{"formula": "La4AgZn2Al", "sg": "R-3m", "case": "(10-10) surface, 7.6 Å film", "xc": "PET-MAD-S 1.6 (machine-learned potential)", "surface energy [J/m²]": 0.93}